Calculated properties

| crystal | symmetry | method | imaginary part of the dielectric constant due to interband transitions at 0.5 eV | imaginary part of the dielectric constant due to interband transitions at 0.75 eV | imaginary part of the dielectric constant due to interband transitions at 1 eV | imaginary part of the dielectric constant due to interband transitions at 1.25 eV | imaginary part of the dielectric constant due to interband transitions at 1.5 eV | imaginary part of the dielectric constant due to interband transitions at 2 eV |
|---|---|---|---|---|---|---|---|---|
| Mg$_{6}$Ni$_{2}$In | Immm | r2SCAN | 107 | 65 | 38 | 32 | 29 | 23 |
| ScMg5 | Cmmm | r2SCAN | 106 | 70 | 41 | 35 | 28 | 20 |